DFT results

crystal  space group  case  theory  remark  result
amorphous In-Ga-Zn oxide (In:Ga:Zn = 1:2:1)  -  Zn atom (neighbours O at 1.92, 1.92, 2.08 and 2.09 Å; nearest metal In at 3.21 Å; 2.5 Å from the defect) at interstitial H (charge +1; as a hydroxyl; nearest metals Zn at 2.5 Å, Zn at 2.5 Å, Zn at 2.5 Å, Ga at 3.2 Å and Ga at 3.2 Å)  r2SCAN  not checked against measurements; a learned potential made the glass; without the cell's charged background, about 0.2 eV higher per unit of positive charge; with the core hole its sign may differ  initial-state Zn 1s binding-energy shift (relative to its element's mean in the defect-free film) 0.34 eV; initial-state Zn 1s binding-energy shift (relative to the same atom without the defect) 0.36 eV
loss of a C atom from CCHC* to the Rh(111) surface, leaving CHC* + C*  -  -  RPBE//rev-vdW-DF2  -  activation barrier from the adsorbed reactant 1.18 eV
Hf1 O4 Zr1  P21  tantalum atom occupying a zirconium lattice site, alloy with ordered site occupancies  r2SCAN with HSE06 band edges  this method missed its lab check on levels  zero phonon line (hole capture at charge 0) 4.62 eV; relaxation energy (hole capture at charge 0) 0.84 eV; mean phonon energy (hole capture at charge 0) 77 meV; lower bound on the Huang Rhys factor (hole capture at charge 0) 11.0; classical barrier to nonradiative capture (hole capture at charge 0) 4.23 eV; emission width at 300 K (hole capture at charge 0) 0.63 eV
stepped (000-1) surface of 4H-SiC (bilayer step height), all other surface sites capped by H  -  reaction SiH2Cl* + H* → SiH2* + HCl(g) (elimination from an adsorbed fragment; the group's Cl leaves with the other site's H, and its Si atom bonds to that site) at an atom of a step's edge and the lower terrace's nearest (Si-SiH2Cl and C-H), 2.62 nm² surface cell  rev-vdW-DF2//r2SCAN+rVV10  not checked against measurements  activation barrier 2.85 eV; reverse barrier (from the adsorbed products) 1.47 eV
F2 adsorbate on a clean NiAl(110) substrate  -  coverage 1.08 per nm², reacted: split into 2 × F (on Al), 1 F-F bond opened  vdW-DF2  the same calculation in r2SCAN+rVV10 missed its lab check  reactive adsorption energy from the gas (negative if exothermic) -7.70 eV
hexagonal La2O3  P-3m1  oxygen-vacancy-assisted migration of oxygen-site nitrogen, path: the lowest for long-range travel within one plane, charge -1  HSE06  not checked against measurements  migration barrier 1.89 eV
Be-substituted rocksalt MgO (8 Be_Mg per 16-f.u. cell)  -  single SQS, zero stress, space group P1  r2SCAN+rVV10  not checked against measurements; the rock-salt cell is probably only metastable  mean bond length of Be 1.584 Å; shortest bond of Be 1.520 Å; effective coordination number of Be 3; largest displacement of Be from its ideal site 1.20 Å; mean bond length of Mg 2.061 Å; shortest bond of Mg 1.922 Å
SiBr2N(CH3)2* → N(CH3)2* + SiBr2* on Si-terminated C54-TiSi2(111)  -  -  optB88-vdW//rev-vdW-DF2  the same calculation in rev-vdW-DF2 missed its lab check  activation barrier from the adsorbed reactant 0.64 eV
clean Pt(111) surface  -  reaction Hf(NMe2)4 → C8H23HfN4* + H* (by C-H scission; Hf(NMe2)4 = tetrakis(dimethylamido)hafnium) at a full inhibitor layer of 3-hexyne (bound by hexyne → C6H9* + ½ H2; 3.0 per nm²), 1.67 nm² supercell  r2SCAN+rVV10  -  Bader charge of the reacting C atom at the transition state 0.47 e; Bader charge of the reacting H atom at the transition state -0.01 e
an O vacancy in amorphous InGaZnO4 of low density (5.53 g/cm³)  -  168-atom sample no. 2  HISS  a learned potential made the glass; not checked against measurements  transition level below conduction band (+2/0, between each charge's most stable site) 0.18 eV
asymmetric 21.8° grain boundary (1 -5 3)/(1 -17 5) (Σ21) in bcc Mo  -  -  r2SCAN + Landauer transport  this method missed its lab check  specific resistance 0.845 fΩ m²; mean electron reflection probability (incident from the (1 -5 3) grain) 49.9 %; mean electron reflection probability (incident from the (1 -17 5) grain) 51.4 %; Landauer conductance per area 0.5994 ×10¹⁵ S/m²
MoO2 adsorbed on Mo/N-terminated β-Mo2N(001)  -  -  optB88-vdW//rev-vdW-DF2  the same calculation in rev-vdW-DF2 missed its lab check  adsorption energy (negative if bound) -6.26 eV; formation energy (against Mo(s), H2O(g) and H2(g)) -2.28 eV